First-principles data

formula	space group	system	theory	remark	isotropic ¹⁷⁷Hf hyperfine coupling a [MHz]	axial ¹⁷⁷Hf hyperfine coupling b (A∥ = a + 2b) [MHz]
polar orthorhombic HfO2	Pca21, no. 29	V_O-V_O complex, charge -1, spin 1/2, on the O site with 4 Hf at a mean 2.18 Å and the O site with 4 Hf at a mean 2.18 Å, about C1 symmetry, nucleus: Hf with 5 O at 2.04 to 2.26 Å, 3.26 Å from the atom with the most spin	PBEsol on HSE06 geometries	hardly checked against measurements for such a metal; this charge is never the stable one; the electron may be partly the host's own; the orbital term is left out, and may be large; the isotropic part lacks core polarization	74.2	5.91